| compound | system | functional | remark | result |
|---|---|---|---|---|
| beta-silicon nitride | P_Si–B_Si center, charge -1, spin 1/2, about C1 symmetry, nucleus: N with 1 B at 1.60 Å, 1 P at 1.67 Å and 1 Si at 1.76 Å, 1.67 Å from the atom with the most spin | r2SCAN on HSE06 geometries | this charge is never the stable one | ¹⁴N nuclear quadrupole coupling constant -2.47 MHz; spin-up minus spin-down electron count in the atom's Voronoi cell 0.098 electrons |
| coherently strained Ta film on bare ZrN(100) | 3 monolayers | r2SCAN+rVV10 | - | electron work function 3.92 eV; d_min between first-ML atoms and substrate N 2.18 Å; Bader charge per atom in the first layer 0.19 e; abs(m_s) per atom in the topmost layer, Hirshfeld partitioning 0.00 μ_B; d-band center (ε_d) of the topmost layer relative to E_F 0.85 eV |
| gas-phase dissociation Ir(Me-amd)(CO)⁺ → Ir(Me-amd) + CO⁺ | Me-amd: N,N'-dimethylacetamidinato | ωB97M-V//ωB97X-D3(BJ) | not checked against measurements | dissociation energy at 0 K 10.51 eV |
| a-InGaZnO4 (cooling rate 3 K/ps) | O atom (bonded to 1 In and 2 Ga at 1.85 to 2.10 Å), defect-free, quenched sample 2 | HSE06 on r2SCAN geometries | such values missed their lab check; a learned potential made the glass | ¹⁷O quadrupole coupling constant (C_Q) 6.25 MHz |
| gaseous Mo(CO)4(N2) | name: tetracarbonyl(dinitrogen)molybdenum | ωB97M-V//ωB97X-D3(BJ) | not checked against measurements | vertical electron affinity (VEA) 1.39 eV; EA (adiabatic) 1.56 eV; vertical detachment energy of the anion 1.78 eV |
| elementary step SiHF3* + * → SiF3* + H* on NiSi2(111) with Si termination | - | harmonic transition-state theory on rev-vdW-DF2 | this method missed its lab check on barriers | lg(k_fwd/s⁻¹) at 200 °C 5.7; lg(k_fwd/s⁻¹) at 300 °C 6.7; lg(k_fwd/s⁻¹) at 400 °C 7.5; lg(k_rev/s⁻¹) at 300 °C, site-normalised, unit coverages 2.4; log10 of the probability of reaction per surface impingement from the gas at 300 °C -7.0 |
| a-In–Ga–Zn–O with cation ratio In:Ga:Zn = 10:1:1 | 6 Zn atoms, defect-free, quenched sample 4 | LAK on r2SCAN geometries | such values missed their lab check; a learned potential made the glass | average absolute nuclear quadrupole coupling constant C_Q of ⁶⁷Zn across all sites 20.0 MHz; average absolute nuclear quadrupole coupling constant (C_Q) of ⁶⁷Zn for the 4 sites with 4-fold oxygen coordination 20.0 MHz |
| hydrolysis of the In–P bond in the InP cluster model In(OH)2(H2O)-PH2 by H2O in aqueous solution | 1 further explicit water, in pure water, hydrolysis | ωB97M-V/C-PCM//B3LYP-D4 | this method missed its lab check; the change with temperature is unreliable; the metal has fewer neighbors than in many solids, so may react far more easily than its film; the metal may hold too few waters; ωB97M-V's barriers on metals are below measured ones | log10 of the pseudo-first-order Eyring rate constant per bond in s⁻¹ at 80 °C in pure water -2.2; log10 of the pseudo-first-order Eyring rate constant per bond in s⁻¹ at 160 °C in pure water -0.9 |
| F_Si defect in the topmost plane of the Si-terminated (110) surface of Mo3Si | F relaxes off the site | BEEF-vdW on rescaled rev-vdW-DF2 geometries | the same calculation in rev-vdW-DF2 missed its lab check on pure metals | formation energy of substitutional F on the Si site relative to HF(g) − 1/2 H2(g) and Si(s) 1.19 eV; segregation energy relative to the equivalent site 3.2 Å below the surface (negative if this site is favored) -3.77 eV |
| gaseous PH(SiH3) | name: hydrido(silyl)phosphorus | ωB97M-V without VV10//ωB97X-D3(BJ) | - | μ 0.51 D |
| fluorinated α-Al2O3(0001) with 15.3×10¹⁴ bridging F/cm², after adsorbing 1.5×10¹⁴ HF/cm² | 1.37 nm² cell | r2SCAN+rVV10 | a rebuilt layer, which a real surface needn't reach | shift of the vacuum level from the unmodified surface, relative to the potential deep in the slab -0.71 eV |
| gaseous IrH3⁻ | doublet, anion of: iridium trihydride | ωB97X-D3(BJ) | - | ω_1 (harmonic, 6 modes in ascending order) 419 cm⁻¹; ω_2 (harmonic, 6 modes in ascending order) 548 cm⁻¹; ω_3 (harmonic, 6 modes in ascending order) 751 cm⁻¹; ω_4 (harmonic, 6 modes in ascending order) 1598 cm⁻¹; ω_5 (harmonic, 6 modes in ascending order) 2134 cm⁻¹; ω_6 (harmonic, 6 modes in ascending order) 2207 cm⁻¹ |